{"compound": "monoclinic SmDyEr2N4 (samarium dysprosium erbium nitride)", "space_group": "P2/m", "method": "r2SCAN shifted to the HSE06 gap", "refractive index at 589 nm approximately along c*": 2.88, "real part of the refractive index at 589 nm with the electric field 3° off the a axis": 2.88, "index of refraction for b-polarized light (589 nm)": 2.89}
{"compound": "monoclinic NaAgPuCl5 (sodium silver plutonium chloride)", "space_group": "C2/c", "method": "r2SCAN+rVV10 shifted to the HSE06 gap", "real part of the refractive index at 589 nm with the electric field 25° off the a axis": 1.71, "index of refraction for b-polarized light (589 nm)": 1.75, "index of refraction at 589 nm for light polarized 39° from the c-axis": 1.76}
{"compound": "monoclinic Rb3Ca2CuCl9 (rubidium calcium copper chloride)", "space_group": "C2/m", "method": "r2SCAN+rVV10 shifted to the HSE06 gap", "index of refraction for b-polarized light (589 nm)": 1.68, "real part of the refractive index at 589 nm with the electric field 36° off the a axis": 1.68, "index of refraction at 589 nm for light polarized 39° from the c-axis": 1.71}
{"compound": "Ag2CO2Br2", "space_group": "C2/m", "method": "r2SCAN+rVV10 shifted to the HSE06 gap", "index of refraction for b-polarized light (589 nm)": 1.87, "index of refraction at 589 nm for light polarized 32° from the c-axis": 1.90, "real part of the refractive index at 589 nm with the electric field 23° off the a axis": 2.02}